First-principles data

crystal & space group & case & theory & remark & result \\
\hline
molybdenum phosphide & P$\bar{6}$m2, No. 187 & free-standing 3.02 nm thick (0001) film, 19-atomic-layer slab, P termination on both surfaces, 300 K, current ∥ [1$\bar{1}$00] & PBEsol + non-self-consistent spin-orbit coupling on rescaled r²SCAN geometries & not checked against measurements & ballistic conductance per unit width G/W 21.7 G₀/nm; ballistic Landauer conductance per cross-sectional area G/A 0.561 ×10¹⁵ S/m²; bulk-normalized ballistic conductance per area 0.906; σ/σ$_{bulk}$ in the constant relaxation time approximation with τ = τ$_{bulk}$ 0.668 \\
ruthenium aluminide & Pm$\bar{3}$m, No. 221 & free-standing 0.78 nm thick (111) film, 9-atomic-layer slab, Al termination on both surfaces, 300 K, current ∥ [1$\bar{2}$1] & RPBE on rescaled r²SCAN geometries & not checked against measurements & G$_{ball}$/W (ΔE$_F$ = -0.2 eV) 7.13 G₀/nm; G$_{ball}$/W (ΔE$_F$ = -0.1 eV) 6.22 G₀/nm; G$_{ball}$/W (ΔE$_F$ = +0.1 eV) 5.19 G₀/nm; G$_{ball}$/W (ΔE$_F$ = +0.2 eV) 6.12 G₀/nm \\
copper & Fm$\bar{3}$m, No. 225 & free-standing 3.04 nm thick (100) film, thickness 17 ML, temperature 300 K, current direction [001] & RPBE on rescaled r²SCAN geometries & not checked against measurements & G$_{ball}$/W (ΔE$_F$ = -0.2 eV) 39.3 G₀/nm; G$_{ball}$/W (ΔE$_F$ = -0.1 eV) 39.8 G₀/nm; G$_{ball}$/W (ΔE$_F$ = +0.1 eV) 42.0 G₀/nm; G$_{ball}$/W (ΔE$_F$ = +0.2 eV) 41.9 G₀/nm \\
nickel disilicide & Fm$\bar{3}$m, No. 225 & free-standing 0.93 nm thick (111) film, 9 atomic layers thick, terminated on each side by Si 0.78 Å above the next Ni plane before relaxation, current in the [10$\bar{1}$] direction at 300 K & r²SCAN & not checked against measurements & ballistic conductance per unit width G/W 6.05 G₀/nm; ballistic Landauer conductance per cross-sectional area G/A 0.503 ×10¹⁵ S/m²; bulk-normalized ballistic conductance per area 0.913; σ/σ$_{bulk}$ in the constant relaxation time approximation with τ = τ$_{bulk}$ 0.969 \\
osmium & P6$_3$/mmc, No. 194 & free-standing 0.86 nm thick (0001) film, thickness 4 ML, temperature 300 K, current direction [1$\bar{1}$00] & PBEsol + non-self-consistent spin-orbit coupling on rescaled r²SCAN geometries & not checked against measurements & ballistic conductance per unit width G/W 15.9 G₀/nm; ballistic Landauer conductance per cross-sectional area G/A 1.43 ×10¹⁵ S/m²; bulk-normalized ballistic conductance per area 1.31; σ/σ$_{bulk}$ in the constant relaxation time approximation with τ = τ$_{bulk}$ 1.06 \\
PtAl & P2$_1$3, No. 198 & free-standing 2.19 nm thick (100) film, 18 atomic planes, Al/Pt-terminated top and bottom, each cut 0.92 Å above the next Al/Pt plane, 300 K, J ∥ lower-σ in-plane <100> axis & PBEsol + non-self-consistent spin-orbit coupling on rescaled r²SCAN geometries & not checked against measurements & G$_{ball}$/W (ΔE$_F$ = -0.2 eV) 6.62 G₀/nm; G$_{ball}$/W (ΔE$_F$ = -0.1 eV) 5.64 G₀/nm; G$_{ball}$/W (ΔE$_F$ = +0.1 eV) 5.01 G₀/nm; G$_{ball}$/W (ΔE$_F$ = +0.2 eV) 5.75 G₀/nm \\
nickel monoaluminide & Pm$\bar{3}$m, No. 221 & free-standing 1.29 nm thick (100) film, 9 atomic layers thick, Al-terminated top and bottom, top side covered with 6.1 ordered N adatoms per nm², current in the [011] direction at 300 K & PBEsol on rescaled r²SCAN geometries & not checked against measurements & ballistic conductance per unit width G/W 14.5 G₀/nm; ballistic Landauer conductance per cross-sectional area G/A 0.870 ×10¹⁵ S/m²; bulk-normalized ballistic conductance per area 0.843; σ/σ$_{bulk}$ in the constant relaxation time approximation with τ = τ$_{bulk}$ 0.723; ballistic conductance normalized to the clean-film value in the same crystallographic direction 0.896 \\
niobium arsenide & I4$_1$md, No. 109 & free-standing 1.18 nm thick (001) film, non-symmetric slab, 8 layers of atoms, niobium-terminated upper face decorated with ordered chlorine adatoms (8.3 nm⁻²), at 300 K, current parallel to the less resistive <100> axis in the film plane & PBEsol + non-self-consistent spin-orbit coupling on rescaled r²SCAN geometries & not checked against measurements & ballistic conductance per unit width G/W 7.70 G₀/nm; ballistic Landauer conductance per cross-sectional area G/A 0.511 ×10¹⁵ S/m²; bulk-normalized ballistic conductance per area 11.0; σ/σ$_{bulk}$ in the constant relaxation time approximation with τ = τ$_{bulk}$ 9.27 \\
molybdenum & Im$\bar{3}$m, No. 229 & free-standing 2.9 nm thick (110) film, 13 atomic planes, ordered array of 7.1 H adatoms per nm² on the upper surface, at 300 K, current flow in the [001] direction & RPBE on rescaled r²SCAN geometries & not checked against measurements & ballistic conductance per unit width G/W 41.9 G₀/nm; ballistic Landauer conductance per cross-sectional area G/A 1.11 ×10¹⁵ S/m²; bulk-normalized ballistic conductance per area 0.893; σ/σ$_{bulk}$ in the constant relaxation time approximation with τ = τ$_{bulk}$ 0.743; ballistic conductance normalized to the clean-film value in the same crystallographic direction 0.873 \\
cobalt disilicide & Fm$\bar{3}$m, No. 225 & free-standing 1.84 nm thick (111) film, 18 atomic planes, both sides ending in Si 0.77 Å above the adjacent Co plane as cut, ordered H overlayer adsorbed on the upper side at 8.2 atoms nm⁻², current in the [1$\bar{2}$1] direction at 300 K & RPBE on rescaled r²SCAN geometries & not checked against measurements & G$_{ball}$/W (ΔE$_F$ = -0.2 eV) 17.5 G₀/nm; G$_{ball}$/W (ΔE$_F$ = -0.1 eV) 16.0 G₀/nm; G$_{ball}$/W (ΔE$_F$ = +0.1 eV) 15.3 G₀/nm; G$_{ball}$/W (ΔE$_F$ = +0.2 eV) 14.2 G₀/nm \\
ruthenium & P6$_3$/mmc, No. 194 & free-standing 1.71 nm thick (0001) film, 8 atomic planes, ordered array of 7.9 H adatoms per nm² on the upper surface, at 300 K, current flow in the [11$\bar{2}$0] direction & RPBE on rescaled r²SCAN geometries & not checked against measurements & G$_{ball}$/W (ΔE$_F$ = -0.2 eV) 29.3 G₀/nm; G$_{ball}$/W (ΔE$_F$ = -0.1 eV) 29.6 G₀/nm; G$_{ball}$/W (ΔE$_F$ = +0.1 eV) 30.7 G₀/nm; G$_{ball}$/W (ΔE$_F$ = +0.2 eV) 33.5 G₀/nm \\
titanium disilicide & Fddd, No. 70 & free-standing 0.41 nm thick (010) film, a < b < c setting, 6 atomic planes, Si-terminated top and bottom, as-cut spacing of 0.72 Å to the next Ti plane, 300 K, I ∥ [10$\bar{1}$] & PBEsol on rescaled r²SCAN geometries & not checked against measurements; partly reconstructed from the ideal cut; very sensitive to the Fermi level & ballistic conductance per unit width G/W 1.30 G₀/nm; ballistic Landauer conductance per cross-sectional area G/A 0.246 ×10¹⁵ S/m²; bulk-normalized ballistic conductance per area 0.420; σ/σ$_{bulk}$ in the constant relaxation time approximation with τ = τ$_{bulk}$ 0.148 \\